* AlSbO3 [R-3, #148]: Meep, on r2SCAN with the gap of HSE06 efficiency of a flat lens's zone at 365 nm 61.6 %
* BaInGeH [P3m1]: strained cells' stresses (r2SCAN) longitudinal modulus, as AMSET was given it 87 GPa
* V5GeSi2 [I4/mcm, #140]: r2SCAN meta-GGA phonon-limited resistivity at 300 K along the best direction in r2SCAN, with any correction for spin-orbit coupling 42.97 μΩ cm
* FeZrSbO6 [P21/c, #14]: r2SCAN, with HSE06's ε∞ highest vibration at Γ, with the longitudinal shift 786 cm⁻¹, largest principal refractive index 2.17
* SrReN3 [P21/c]: Meep, on r2SCAN+rVV10 with the gap of HSE06 efficiency of a flat lens's zone at 633 nm 72.5 %
* TbZrPt6 [P4/mmm, #123]: DFT (PBEsol) resistivity at 300 K 10.7 μΩ cm
* PaN(100) surface [Fm-3m, #225]: r2SCAN meta-GGA surface energy 1.90 J/m²
* Ti2Ge [P63/mmc]: r2SCAN meta-GGA volume 15.6 Å³ per atom
* NiSbS [P213, #198]: r2SCAN meta-GGA net moment 0.00 μB per atom
* calcite-type AlBO3 [R-3c]: r2SCAN meta-GGA computed band gap 6.85 eV
* wolframite-type NiMoO4 [P2/c]: r2SCAN+U energy of formation -1.74 eV per atom [experiment: NiMoO4 (C2/m): formation enthalpy = -251.3 kcal/mol, or -1.816 eV/atom (298 K)]
* Ni2TiO4 [Fd-3m, #227]: r2SCAN meta-GGA density 5.29 g/cm³, energy above competing phases 0 meV/atom, cohesive energy 5.71 eV/atom
* Cd2Zn2TeSe3 [C2]: r2SCAN meta-GGA net moment 0.00 μB per atom
* SrSmCoO4 [I4mm]: r2SCAN+U static permittivity 17.5
* Cs2PtF6 [P-3m1]: r2SCAN+rVV10 density 5.91 g/cm³, energy above competing phases -74 meV/atom, cohesive energy 3.89 eV/atom
* LaCu6Si2 [P4/mmm, #123]: r2SCAN meta-GGA energy of formation -0.29 eV per atom
* Zr2Se3 [C2/m, #12]: r2SCAN+rVV10 net moment 0.00 μB per atom
* Nb3Re2C [P4132], (100) surface: r2SCAN meta-GGA surface energy 2.60 J/m²
* A15 V3Au: r2SCAN meta-GGA density 9.96 g/cm³, energy above competing phases -26 meV/atom, cohesive energy 4.45 eV/atom, states at Fermi level 1.23 per eV per atom
* CuBe2GaTe4 [I-42m, #121]: Boltzmann equation in r2SCAN share of the lattice thermal conductivity that is tunnelling between modes at 300 K by the Boltzmann equation in r2SCAN 0.40 %, ratio of the best direction's lattice thermal conductivity to the worst's at 300 K by the Boltzmann equation in r2SCAN 1.20, lattice thermal conductivity in r2SCAN at 300 K in the worst direction 17.5 W/(m K), mean width of the phonons, as a share of their frequency, at 300 K by the Boltzmann equation in r2SCAN 0.69 %, mean lattice thermal conductivity at 300 K by the Boltzmann equation in r2SCAN 19.81 W/(m K)
* Mn2V3O8 [P4332, #212]: Meep, on r2SCAN+U with the gap of HSE06 wire-grid extinction ratio at 193 nm 36.0 dB, wire-grid transmittance at 193 nm 29 %
* chalcopyrite ZnGeP2: AMSET without the carriers' screening of phonons (r2SCAN's bands fitted to HSE06's, with spin-orbit coupling) mobility of holes at 600 K by AMSET 123 cm²/(V s), Seebeck coefficient with 10¹⁹ holes per cm³ at 600 K by AMSET 415 μV/K, mobility of holes at 600 K by AMSET along the second-best axis 119 cm²/(V s), rate at which polar phonons scatter holes in the pure crystal at 600 K 27.4 per ps, share of polar phonons in the pure crystal's scattering of holes at 600 K 85 %, conductivity with 10¹⁹ holes per cm³ at 600 K by AMSET 113 S/cm
* type-I clathrate K4Si23(110) surface: r2SCAN meta-GGA surface energy 0.70 J/m²
* Li3CuV4O12 [C2]: r2SCAN+rVV10 bulk modulus 40 GPa